{"compound": "YICl", "space_group": "C2/m", "method": "r2SCAN+rVV10", "electrons per atom (filled shells, Y 4d)": 1.9, "band centre from the valence band top (filled shells, Y 4d) [eV]": -3.03, "electrons per atom (filled shells, I 5p)": 5.2, "band centre from the valence band top (filled shells, I 5p) [eV]": -3.90, "electrons per atom (filled shells, Cl 3p)": 5.4, "band centre from the valence band top (filled shells, Cl 3p) [eV]": -5.61}
{"compound": "calcium copper scandium telluride CaCuScTe₃", "space_group": "Cmcm", "method": "r2SCAN+rVV10", "electrons per atom (filled shells, Cu 3d)": 9.8, "band centre from the valence band top (filled shells, Cu 3d) [eV]": -2.69, "electrons per atom (filled shells, Sc 3d)": 1.7, "band centre from the valence band top (filled shells, Sc 3d) [eV]": -2.76, "electrons per atom (filled shells, Te 5s)": 1.8, "band centre from the valence band top (filled shells, Te 5s) [eV]": -11.49}